Calculated properties

amorphous InGaZnO4 with 6.9 OH per nm², surface Zn atom (bonded to 5 O; 2.5 Å below the adsorbate-free surface's top heavy atom) beside reacted AlMe3 (split into C2H6Al (on O) and CH3 (on Ga)), coverage 0.86 per nm²; r2SCAN on r2SCAN+rVV10 geometries (remark: one small patch, and a learned potential made the glass; the surface is metastable, as it has a lower form; other products may be lower); ground-state partial charge on Zn from Bader analysis: 1.33 e; Bader charge of Zn with the core hole (hole charge included): 1.93 e